DFT results

Crystal & Space group & Case & Theory & Remark & Result \\
\hline
bare Mo(110) & - & reaction [C5H7O2]* + Mo(PhEt)2 → [C5H7O2]Mo(PhEt)* + PhEt (Mo(PhEt)2 = bis(ethylbenzene)molybdenum) at a full inhibitor layer of acetylacetone (enol) (bound by Hacac → C5H7O2* + ½ H2; 3.3 per nm²), 1.54 nm² cell & r²SCAN+rVV10 & not checked against measurements; from a constrained structure, not a true saddle; the true top may be higher & transition-state energy referenced to the reactants at infinite separation 0.95 eV; ETS − EIS, with the adsorbed state as initial state (IS) 1.70 eV \\
Si(100)-(2×1), with one H on each dimer atom & - & Cl atom (bonded to Si of the surface) of reacted SOCl2 (split into ClOS (on Si) and Cl (on Si)), coverage 0.85 per nm² & HSE06 ΔSCF on r²SCAN+rVV10 geometries & its lab check passed, but had no case like this; other products may be lower & BE(Cl 2p3/2) relative to E_vac of the surface prior to adsorption (single-line experimental calibration) 203.95 eV \\
the reaction CH2NH2* → CHNH2* + H* on Ru(0001) & - & - & harmonic transition-state theory on rev-vdW-DF2 & this method missed its lab check on barriers & log10(kf/s⁻¹) at 200 °C 10.7; log10(kf/s⁻¹) at 300 °C 11.1; log10(kf/s⁻¹) at 400 °C 11.4; log10 of the backward rate constant in site⁻¹ s⁻¹ at 300 °C and unit coverages 8.1 \\
a-SiO₂ surface with an areal OH density of 4.1 × 10¹⁴ cm⁻² & - & reaction O-H* + Si2H6 → O-SiH2(SiH3)* + H2 (first ligand exchange), A_cell = 1.45 nm² & r²SCAN+rVV10 & one patch of a glass that a learned potential made; charges from the smooth valence density & effective Bader charge at the TS geometry of the Si atom taking part in the reaction 2.13 e \\
amorphous In-Zn oxide (In:Zn = 1:3) & - & Zn atom (bonded to 4 O; 2.66 Å from the defect) at interstitial H (charge +1; as a hydroxyl; nearest metals Zn at 2.3 Å, Zn at 2.4 Å, Zn at 2.5 Å, Zn at 2.6 Å and Zn at 2.7 Å) & HSE06 on r²SCAN geometries & such values missed their lab check; a learned potential made the glass & zinc-67 quadrupolar coupling C_Q 20.8 MHz \\
clean Ir(111) & - & O atom (in OH; bonded to H, and to 2 Ir of the surface) of the adsorbed product of the step H2O → OH* + H* (H2O dissociates at a bond to H), coverage = 0.98/nm2 & PBEsol ΔSCF on r²SCAN+rVV10 geometries & not checked against measurements; the product may have lower forms & O 1s chemical shift from oxygen bonded to 2 H in the free H₂O molecule, vacuum-referenced by adding the adsorbate-free surface's work function -3.44 eV \\
gas-phase reaction Pd(nacnac)2 → Pd(nacnac) + nacnac & - & nacnac: N,N'-dimethyl-2,4-pentanediiminato & a collision-limit estimate on ωB97M-V//PBE0-D3(BJ) & not checked against measurements & log10 of the upper-bound first-order rate constant (s⁻¹) in the high-pressure limit at 200 °C -9.0; log10 of the upper-bound first-order rate constant (s⁻¹) in the high-pressure limit at 300 °C -3.4; log10 of the upper-bound first-order rate constant (s⁻¹) in the high-pressure limit at 400 °C 0.5 \\
amorphous Ga-Zn oxide (Ga:Zn = 5:1) & - & Zn atom (bonded to 4 O; 2.90 Å from the defect) at interstitial H (charge -1; as a hydroxyl; nearest metals Ga at 2.4 Å, Ga at 2.4 Å, Zn at 2.9 Å, Ga at 2.9 Å and Ga at 3.3 Å) & LAK on r²SCAN geometries & such values missed their lab check; a learned potential made the glass; metals trap two of the electrons, and in HSE06 such forms are almost never as stable as charge +1; the sign means little, as η is near 1 & zinc-67 quadrupolar coupling C_Q 8.0 MHz \\
CZr & Fm-3m & Cu diffusing by the vacancy mechanism, C-site substitutional–vacancy pair, vacancy also on the C site & r²SCAN & not checked against measurements & vacancy–solute binding energy, positive for attraction 0.12 eV \\
amorphous Ga-Zn oxide (Ga:Zn = 1:5) & - & O atom (neighbours Zn at 1.96 Å (which has 4 O), Zn at 1.98 Å (4 O), Zn at 1.98 Å (4 O), Zn at 2.07 Å (4 O); 2.46 Å from the defect) with the most spin in its sphere at interstitial H (charge 0; as H on metal; nearest metals Zn at 1.7 Å, Zn at 1.8 Å, Zn at 3.1 Å, Zn at 3.3 Å and Ga at 3.3 Å) & r²SCAN & a learned potential made the glass; the structure isn't a minimum in HSE06; this form is never the stable one in HSE06 & ¹⁷O isotropic hyperfine coupling constant -25.0 MHz; smallest-magnitude principal value of the ¹⁷O hyperfine tensor 2.0 MHz; principal value of A(¹⁷O) with the second-largest magnitude 2.0 MHz; principal value of A(¹⁷O) with the largest magnitude -81.0 MHz \\
bimolecular gas-phase abstraction step SiH₃ + ZrCl₄ → SiH₃Cl + ZrCl₃ & - & - & transition-state theory with Eckart tunneling on PW6B95-D3(BJ)//ωB97X-D3(BJ) & not checked against measurements & log10 k at 100 °C (high-pressure limit, k in cm³ molecule⁻¹ s⁻¹) -13.8; log10 k at 200 °C (high-pressure limit, k in cm³ molecule⁻¹ s⁻¹) -13.5; log10 k at 300 °C (high-pressure limit, k in cm³ molecule⁻¹ s⁻¹) -13.3; log10 k at 400 °C (high-pressure limit, k in cm³ molecule⁻¹ s⁻¹) -13.1 \\
bare TiN(100) & - & reaction Ru(EtCp)(dmpd) → Ru(EtCp)* + dmpd* (Ru(EtCp)(dmpd) = (2,4-dimethylpentadienyl)(ethylcyclopentadienyl)ruthenium) at a full inhibitor layer of acetic acid (bound by AcOH → C2H3O2* + ½ H2; 5.6 per nm²), 1.78 nm² cell, gas at 10 Pa & transition-state theory on r²SCAN+rVV10 & not checked against measurements; from a constrained structure, not a true saddle; its electronic state is in doubt; with estimated vibrations & log10 A (s⁻¹), reaction from the adsorbed state, 250 °C 13.6; log10 of the first-order rate constant for reaction of the adsorbed species, in s⁻¹, at 250 °C -55.2 \\